Computed values

a-SiO<sub>2</sub> surface with 4.1 Si-CH<sub>3</sub> moieties per nm², recoil ejection of Si from the surface, T = 0 K, cell area A = 1.45 nm², E<sub>recoil</sub> = 28.22 eV, outward and ⊥ surface, Si bound to 4 substrate O atoms, height −5.60 Å relative to the topmost atom, single trajectory | r2SCAN molecular dynamics (remark: a learned potential made the glass) | Si height change z(38.49 fs) − z(0) 3.58 Å | Si height change z(47.49 fs) − z(0) 4.05 Å | Si height change z(57.99 fs) − z(0) 4.51 Å | Si height change z(71.49 fs) − z(0) 5.02 Å | Si height change z(86.49 fs) − z(0) 5.53 Å | Si height change z(101.49 fs) − z(0) 6.01 Å
m-zirconia, point defect Rh<sub>Zr</sub>, charge +1, spin 1, about C1 symmetry, nucleus: O with 4 Zr at 2.14 to 2.29 Å, 3.71 Å from the atom with the most spin | HSE06 | atomic p spin population ρ<sub>p</sub> (PAW sphere) 0.010 electrons
gaseous TeO2(OH)2, name: dihydroxodioxotellurium | G0W0@ωB97X-D3(BJ)//ωB97X-D3(BJ) | binding energy of occupied level 1, counted from the highest, with levels of like energy grouped 12.0 eV
amorphous In-Ga oxide (In:Ga = 2:1), O atom (of those within 4 Å) whose 1s level changes most at an O vacancy (charge 0) | r2SCAN with a full core hole (remark: such values missed their lab check; a learned potential made the glass; some sites may ionize in a larger cell; some sites aren't minima in HSE06; some sites include a lasting rearrangement of the glass) | site-to-site variation (1σ) in the O K-edge XAS centroid energy across 29 sites 0.29 eV | centre of gravity of the oxygen K-edge absorption spectrum in the range 528–548 eV (broadened by 1 eV, calibrated to the experimental ZnO peak), mean for the 4 sites with 2 In and 1 Ga nearest neighbours 538.49 eV | centre of gravity of the oxygen K-edge absorption spectrum in the range 528–548 eV (broadened by 1 eV, calibrated to the experimental ZnO peak), mean for the 6 sites with 2 In and 2 Ga nearest neighbours 538.59 eV | centre of gravity of the oxygen K-edge absorption spectrum in the range 528–548 eV (broadened by 1 eV, calibrated to the experimental ZnO peak), mean for the 8 sites with 3 In and 1 Ga nearest neighbours 538.35 eV | 3-site mean of the normalised first moment M<sub>1</sub>/M<sub>0</sub> of the O K-edge XAS for absorbers bonded to 4 In (528–548 eV integration window, 1 eV broadening, calibrated against the measured ZnO peak) 537.88 eV | centre of gravity of the oxygen K-edge absorption spectrum in the range 528–548 eV (broadened by 1 eV, calibrated to the experimental ZnO peak), mean for the 5 sites with 1 In and 2 Ga nearest neighbours 538.70 eV
CH<sub>3</sub>CH<sub>2</sub>I(a) → CH<sub>2</sub>CH<sub>2</sub>I(a) + H(a) on Ru(0001) precovered with 1.3 1,5-COD/nm², 1.59 nm² cell, cod: 1,5-cyclooctadiene | rev-vdW-DF2 (remark: the saddle is mainly another motion than the bond's breaking; a reactant or product has no intact minimum; further bonds break past the saddle) | d(C–H) at the transition state for the bond being cleaved 1.15 Å | abs(ν<sub>imag</sub>) at the TS, rigid slab 105 cm⁻¹ | net QTAIM charge on the adsorbate in the transition state -0.10 e | ZPE correction to the forward barrier -0.07 eV
bond scission in adsorbed SiH<sub>2</sub>Br<sub>2</sub> yielding SiH<sub>2</sub>Br* + Br* on the Si/Ti-terminated (131) plane of the C54 polymorph of TiSi<sub>2</sub> (Miller indices for a < b < c) | RPBE//rev-vdW-DF2 (remark: an adsorbate has partly split; it probably has a faster way to split) | activation energy (E<sub>a</sub>) relative to the adsorbed reactant state 0.08 eV
a-In–Ga–Zn–O with cation ratio In:Ga:Zn = 1:4:1, O atom (bonded to 3 Ga at 1.81 to 1.97 Å), defect-free, melt-quenched sample 3 | HSE06 on r2SCAN geometries (remark: such values missed their lab check; a learned potential made the glass) | ¹⁷O quadrupolar coupling constant C_Q 3.71 MHz
a-In–Ga–Zn–O with cation ratio In:Ga:Zn = 4:1:1, O atom (bonded to 2 In and 2 Ga; 2.62 Å from the defect) at interstitial H (charge -1; as H on metal; nearest metals Zn at 1.6 Å, In at 1.9 Å, Ga at 2.8 Å, In at 2.9 Å and Ga at 3.0 Å) | HSE06 on r2SCAN geometries (remark: such values missed their lab check; a learned potential made the glass; usually not the lowest form at this charge; includes a lasting rearrangement of the glass; the sign means little, as η is near 1) | ¹⁷O quadrupolar coupling constant C_Q -3.78 MHz
amorphous Nb<sub>2</sub>O<sub>5</sub> network, one triplet O2 molecule | transition-state theory on r2SCAN on r2SCAN+rVV10 geometries (remark: not checked against measurements; a learned potential made the glass; the search can miss sites where the gas takes an electron or reacts; uncertain by an order of magnitude or more; a real film may be far more permeable; in some cells what the saddle joins is unconfirmed, or the top is approximate, as no saddle converged, or a lower path may be missing) | 5-cell median of log₁₀ permeability at 25 °C in the dilute limit, with permeability in mol·m/(m²·s·Pa) -46.2 | 5-cell median of log₁₀ permeability at 200 °C in the dilute limit, with permeability in mol·m/(m²·s·Pa) -34.9 | 5-cell median of log₁₀ permeability at 400 °C in the dilute limit, with permeability in mol·m/(m²·s·Pa) -29.2
product complex of the vapor-phase ligand redistribution NbH<sub>3</sub>Cl<sub>2</sub> + AlH<sub>3</sub> → NbH<sub>4</sub>Cl + AlH<sub>2</sub>Cl, in the singlet electronic state | ωB97X-D3(BJ) | scissile Nb–Cl bond distance 3.51 Å | niobium-chlorine bond order from Mayer analysis for the bond that the reaction breaks 0.06 | scissile Al–H bond distance 1.73 Å | aluminum-hydrogen bond order from Mayer analysis for the bond that the reaction breaks 0.45 | distance between the Nb and H atoms that become bonded in the reaction 1.88 Å | bond order (Mayer) of the Nb–H bond formed on going from reactants to products 0.51
amorphous In-Ga-Zn oxide (In:Ga:Zn = 1:1:2), In atom (bonded to 5 O; 3.97 Å from the defect) at an O vacancy holding one H (charge -1; as H on metal; the missing O was bonded to 1 In, 1 Ga and 2 Zn; nearest metals In at 2.0 Å, Zn at 2.0 Å, Zn at 2.1 Å, Ga at 2.2 Å and Zn at 3.4 Å) | r2SCAN (remark: such values missed their lab check, which had only other elements; a learned potential made the glass; metals trap two of the electrons, and in HSE06 such forms are almost never as stable as charge +1; the sign means little, as η is near 1) | quadrupole coupling constant C_Q of ¹¹⁵In -161 MHz | asymmetry parameter η of the electric field gradient tensor 0.99
amorphous In-Ga oxide (In:Ga = 1:2), Ga atom (bonded to 5 O at 1.90 to 2.18 Å) (the lower in coupling of 2 such), defect-free, quenched sample 4 | HSE06 on r2SCAN geometries (remark: such values missed their lab check; a learned potential made the glass) | nuclear quadrupole coupling constant C_Q of ⁷¹Ga -11.6 MHz